Calculated properties

At the HISS level, tetragonal Ir3Ni(110) surface [#123] (7.6 Å thick layer) shows a mean density of states in a window of roughly ±0.2 eV centred on EF of 0.974 states/eV per atom. According to hybrid DFT (HSE06), hexagonal MgYPd [#189] has a mean density of states in a window of roughly ±0.2 eV centred on EF of 0.656 states/eV per atom. At the hybrid DFT (HSE06) level, hexagonal YSc2Al6(10-10) surface [#191] (13.4 Å thick layer) shows a mean density of states in a window of roughly ±0.2 eV centred on EF of 0.430 states/eV per atom. At the hybrid DFT (HSE06) level, hexagonal Zr2Co3Al(10-10) surface [#194] (8.7 Å thick layer) shows a mean density of states in a window of roughly ±0.2 eV centred on EF of 0.607 states/eV per atom. According to HISS, the (10-10) surface of Nb4V2Mo3 [P-3m1] (15.5 Å film) has a mean density of states in a window of roughly ±0.2 eV centred on EF of 0.794 states/eV per atom. According to hybrid DFT (HSE06), the (110) surface of Mg4TiPt5 [P4/mmm] (4.1 Å film) has a mean density of states in a window of roughly ±0.2 eV centred on EF of 0.358 states/eV per atom. At the v2-sregTM level, a (0001)-oriented slab of Ti2W3 (roughly 9 Å in thickness, a {111} face of the cubic parent, outermost titanium substituted with germanium) shows a mean density of states in a window of roughly ±0.2 eV centred on EF of 0.873 states/eV per atom. At the DFT (r2SCAN) level, a (110)-oriented slab of ErPd2Sn (t ≈ 9 Å, outermost Er atoms replaced with Y) (remark: doubtful) shows a mean density of states in a window of roughly ±0.2 eV centred on EF of 0.846 states/eV per atom and a spin polarization near the Fermi level of -32.90 %. At the hybrid DFT (HSE06) level, tetragonal Ta2Nb2Mn(001) surface [#139] (8.1 Å thick layer) shows a mean density of states in a window of roughly ±0.2 eV centred on EF of 1.003 states/eV per atom. According to mBEEF, cubic WMn2Ga(110) surface [#225] (8.3 Å thick layer) has a mean density of states in a window of roughly ±0.2 eV centred on EF of 0.738 states/eV per atom, a spin polarization near the Fermi level of 5.58 % and a largest local magnetic moment (spin contribution) of 3.008 μ_B. According to DFT (r2SCAN), rhombohedral ordered Hf0.5Ti0.5Ni(11-20) surface [#166] (6.2 Å thick layer) has a mean density of states in a window of roughly ±0.2 eV centred on EF of 0.978 states/eV per atom. At the DFT-LDA level, the (110) surface of La3Cu [P4/mmm] (10.3 Å film) shows a mean density of states in a window of roughly ±0.2 eV centred on EF of 1.385 states/eV per atom. According to hybrid DFT (HSE06), monoclinic Ca2Ir2Al3(100) surface [#12] (9.4 Å thick layer) has a mean density of states in a window of roughly ±0.2 eV centred on EF of 0.457 states/eV per atom. According to hybrid DFT (HSE06), orthorhombic Sr3Ga4(010) surface [#71] (11.8 Å thick layer) has a mean density of states in a window of roughly ±0.2 eV centred on EF of 0.560 states/eV per atom. According to DFT (r2SCAN), tetragonal RhAu2Zn3(110) surface [#123] (4.3 Å thick layer) (remark: doubtful) has a mean density of states in a window of roughly ±0.2 eV centred on EF of 0.517 states/eV per atom. According to DFT-LDA, tetragonal La2SbO2(100) surface [#139] (8.0 Å thick layer) (remark: doubtful) has a mean density of states in a window of roughly ±0.2 eV centred on EF of 0.235 states/eV per atom.